rearranged form of amorphous Si3N4 with F and NH, recoil ejection of Si from the surface, kick along the outward normal to the Si atom, which has 4 Si-N bonds to the surface and lies 1.73 Å below the highest atom, 1.16 nm² cell at 0 K, one trajectory after a recoil of 18.44 eV by r2SCAN molecular dynamics (remark: a learned potential made the glass) → kinetic energy of the silicon atom's motion normal to the surface at 51.32 fs into the trajectory 1.96 eV, kinetic energy of the silicon atom's motion normal to the surface at 67.82 fs into the trajectory 0.98 eV, kinetic energy of the silicon atom's motion normal to the surface at 90.32 fs into the trajectory 0.50 eV
Si(100)-(2×1) with one OH and one H on each dimer, all OH on the same side of the dimer row, recoil ejection of Si from the surface, kick along the outward normal to the Si atom, which has 4 Si-Si bonds to the surface and lies 3.26 Å below the highest atom, 1.18 nm² cell at 0 K, one trajectory after a recoil of 14.11 eV by r2SCAN molecular dynamics → kinetic energy of the silicon atom's motion normal to the surface at 53.76 fs into the trajectory 3.18 eV, kinetic energy of the silicon atom's motion normal to the surface at 65.36 fs into the trajectory 2.62 eV, kinetic energy of the silicon atom's motion normal to the surface at 77.36 fs into the trajectory 2.16 eV, kinetic energy of the silicon atom's motion normal to the surface at 90.86 fs into the trajectory 1.80 eV, kinetic energy of the silicon atom's motion normal to the surface at 105.86 fs into the trajectory 1.59 eV, kinetic energy of the silicon atom's motion normal to the surface at 120.86 fs into the trajectory 1.48 eV